Simulation summary

| compound | space group | system | theory | energy of cleavage [J/m2] |
|---|---|---|---|---|
| C | R-3m | sheet, 3-layer-thick film | LDA | 0.24 |
| VSn2S6 | C2/m | sheet, 1 layer | PBE+D3(BJ) | 0.39 |
| Sb2S3 | Pnma | sheet, 1-layer | PBE+D3(BJ) | 0.58 |
| ordered Hf0.5Zr0.5SeTe | Pm | sheet, 2-layer-thick film | PBE+D3(BJ) | 0.49 |
| MoPBr | P63mc | sheet, 1 layer | PBE+D3(BJ) | 0.95 |
| TaS2 | R-3m | sheet, 3 layers | vdW-DF2 | 0.32 |
| ordered Hf0.5Zr0.5Se2 | P2_1/m | sheet, 1-layer | PET-OMat-S+D3(BJ) (machine-learned potential) | 0.43 |
| Cd2PCl | P3m1 | sheet, 1-layer | PBE+D3(BJ) | 0.30 |
| AlCl3 | C2/m | sheet, 4-layer-thick film | r2SCAN+D3(BJ) | 0.20 |
| ordered WS0.5Se1.5 | C2/m | sheet, 1-layer | PET-MAD-S 1.6+D3(BJ) (machine-learned potential) | 0.44 |
| InSbSTe2 | R3m | sheet, 2-layer-thick film | PBE+D3(BJ) | 0.47 |
| Bi3SbSeTe5 | Cm | sheet, 2-layer-thick film | r2SCAN+rVV10 | 0.30 |
| CuSnO2 | P4mm | sheet, 2-layer-thick film | PBE+D3(BJ) | 0.39 |
| Bi2Sb2SeTe5 | Pm | sheet, 3 layers | r2SCAN+D3(BJ) | 0.30 |
| TaMo3Se8 | Cm | sheet, 1 layer | rVV10 | 0.49 |
| SnO | Pbcm | sheet, 1 layer | vdW-DF-cx | 0.48 |
| ordered CdI1.5Cl0.5 | R-3m | sheet, 2-layer-thick film | SevenNet-l3i5+D3(BJ) (machine-learned potential) | 0.20 |
| ZrSnS4 | P2/m | sheet, 3-layer-thick film | PBE+D3(BJ) | 0.37 |
| ordered AlSe0.5S0.5 | P6_3mc | sheet, 1-layer | PET-OMAD-S+D3(BJ) (machine-learned potential) | 0.43 |
| ordered Hf0.5Zr0.5S2 | P2/m | sheet, 2-layer-thick film | SevenNet-l3i5+D3(BJ) (machine-learned potential) | 0.40 |
| SnGeSe2 | Pmc21 | sheet, 1 layer | rVV10 | 0.52 |
| PbSn3O4 | Pmm2 | sheet, 1-layer | MACE-MPA-0+D3(BJ) (machine-learned potential) | 0.57 |
| CuI | P3m1 | sheet, 4-layer-thick film | PBE+D3 | 0.31 |
| ScSbSTe2 | R3m | sheet, 2 layers | LDA | 0.71 |
| ordered SnS0.5Se0.5 | P2_1/m | sheet, 1-layer | rev-vdW-DF2 | 0.50 |
| 1T-SnSe2 | - | sheet, 3-layer-thick film | PBE+D3(BJ) | 0.38 |
| CdI2-type MgI2 | P-3m1 | sheet, 2-layer-thick film | MACE-MPA-0+D3(BJ) (machine-learned potential) | 0.22 |
| tetragonal BiOI | P4/nmm | sheet, 2-layer-thick film | PET-MAD-S 1.6+D3(BJ) (machine-learned potential) | 0.28 |
| NbS2 | P-3m1 | sheet, 3-layer-thick film | PBE+D3(BJ) | 0.65 |
| GaNbS2Se2 | Pm | sheet, 2-layer-thick film | r2SCAN+D3(BJ) | 0.36 |
| ZnCl2 | R-3m | sheet, 1-layer | RPBE+D3+U | 0.18 |
| Ga2SeS | C2/m | sheet, 2 layers | PET-MAD-S 1.6+D3(BJ) (machine-learned potential) | 0.31 |